Formula  System  Functional  Remark  Result
isolated neutral Na–Ru diatomic system  lowest electronic state found, head-on collision, by centre-of-mass energy  scalar-relativistic Hartree-Fock  not checked against measurements  distance of closest approach (at 1000 eV) 0.4932 Å; distance of closest approach (at 3000 eV) 0.3244 Å
isolated neutral Mn–Tl diatomic system  lowest electronic state found, head-on collision, by centre-of-mass energy  scalar-relativistic Hartree-Fock  not checked against measurements  distance of closest approach (at 300 eV) 0.893 Å; distance of closest approach (at 1000 eV) 0.657 Å; distance of closest approach (at 3000 eV) 0.4754 Å